First-principles data

HISS run on O-O dimer formed by self-trapped holes (peroxide, defect charge +2) in an amorphous oxide with cation ratio In:Ga:Zn = 10:1:1, Fermi level at the conduction band minimum, against the perfect film (remark: a learned potential made the glass; not checked against measurements, and a related check on crystals missed) finished: standard deviation over sites at the top of the valence band of the formation energy (charge +2) = 0.27 eV
PBEsol ΔSCF on r²SCAN+rVV10 geometries run on distorted form of the adsorbate-free c-TaN(100) surface, Si atom (bonded to 3 C and Cl) of intact adsorbed SiMe3Cl, adsorbed at a surface density of 0.65 × 10¹⁴ per cm² (remark: its lab check passed, but had no case like this; the thin slab distorts; the surface is metastable, as it has a lower form; the slab is probably too thin, so it may be 0.4 eV off; at best metastable, as a reacted form is lower; the hole is probably overscreened in this small cell) finished: Si 2p3/2 core-level binding energy (CLBE, Fermi-level reference, aligned to one measured peak) = 102.26 eV
scalar-relativistic Hartree-Fock run on isolated system of one neutral iodine atom and one neutral lutetium atom, lowest-lying state found, classical elastic scattering, repulsive part of the interaction, vs. relative kinetic energy (remark: not checked against measurements) finished: cross section for momentum transfer at an energy of 100 eV = 6.01 Å², cross section for momentum transfer at an energy of 300 eV = 3.73 Å², cross section for momentum transfer at an energy of 1000 eV = 2.08 Å², cross section for momentum transfer at an energy of 3000 eV = 1.16 Å²
CCSD(T)//PBE0-D3(BJ) run on the gas-phase reaction [Zn(CF3)2]2 → 2 Zn(CF3)2 (remark: not checked against measurements; the dimer is a loose pair) finished: dissociation enthalpy at 298 K = 54.2 kJ/mol
B2GP-PLYP-D3(BJ)//ωB97X-D3(BJ) run on the gas-phase dissociation CuCl(CNMe) → CuCl + CNMe, CNMe: methyl isocyanide (remark: not checked against measurements) finished: dissociation energy at 0 K = 2.42 eV
PBEsol ΔSCF on r²SCAN+rVV10 geometries run on OH-terminated m-ZrO2(-111) (4.5 bridging OH nm⁻²), surface Zr atom (bonded to 7 O, and to O of the adsorbate; 1.9 Å below the adsorbate-free surface's top heavy atom) beside reacted H2O2 (split into HO2 (on Zr) and H (on O)), adsorbed at a surface density of 0.75 × 10¹⁴ per cm² (remark: its lab check passed, but had no case like this; other products may be lower; less sure for a transition metal in a compound) finished: XPS chemical shift of Zr 3d5/2 from the substrate component = 0.22 eV
HSE06 ΔSCF on r²SCAN+rVV10 geometries run on β-Si3N4(0001) with 6.0 Si-H and 6.0 NH per nm² (remark: its lab check passed, but had no case like this) finished: vacuum-referenced Si 2p3/2 XPS binding energy of the interior component at a depth of roughly 3 Å (calibrated to a single measured peak) = 105.61 eV, vacuum-referenced N 1s XPS binding energy of the interior component at a depth of roughly 3 Å (calibrated to a single measured peak) = 401.49 eV
PBE0-D3(BJ)/SMD//B3LYP-D4 run on the aqueous cleavage of the Ga-P bond of Ga(OH)2(H2O)-PH2 (a cluster model of GaP) by water, 4 further explicit waters, in pure water, hydrolysis (remark: this method missed its lab check; in ωB97M-V/SMD it lies below a neighboring minimum, so is no barrier from that side; includes the metal's uptake of water; the metal may hold too few waters) finished: Gibbs free energy of TS2 (Ga–P bond cleavage) relative to the separated reactants at 25 °C = 8.7 kJ/mol